Simulation summary

According to DFT-LDA, the (10-10) surface of Hf6GaBi2 [P-62m] (19.7 Å film) (remark: doubtful: it includes the strain energy of another functional's geometry) has a surface energy of 1.58 J/m².
At the TPSS level, NbVAu [Cmmm] shows a DOS within ~0.4 eV of EF of 0.790 states/eV per atom.
According to HSE06 hybrid DFT, Cu substituting for Si in La4Si2Sb [I-42d] (1 in 8) has a DOS within ~0.4 eV of EF of 0.612 states/eV per atom.
At the MACE-MPA-0 (machine-learned potential) level, HfCrP [P-62m] shows a shear modulus (VRH average) of 91.15 GPa, a Hill Young's modulus EH of 236.4 GPa, a c11 of 294.7 GPa, a c12 of 135.4 GPa, a c13 of 151.9 GPa and a c33 of 279.2 GPa.
According to rMS-RPBEl, tetragonal VRu3Si2 [#123] has a DOS within ~0.2 eV of EF of 0.428 states/eV per atom and a spin polarization near the Fermi level of 24.89 %.
According to GGA-PBEsol, a neutral Mg vacancy in Sr3Mg2In9 [C2/m] (28-atom cell) has a DOS within ~0.4 eV of EF of 0.392 states/eV per atom.
At the r2SCAN meta-GGA level, a neutral H interstitial in Hf3P [Cmcm] (24-atom cell) shows a DOS within ~0.4 eV of EF of 0.541 states/eV per atom.
According to HLE16, the point defect V_Cd^× in orthorhombic CdZn3Se2Te2 [#38] (32-atom supercell) (remark: doubtful) has a calculated widest band gap in the vicinity of the Fermi level of 0.913 eV.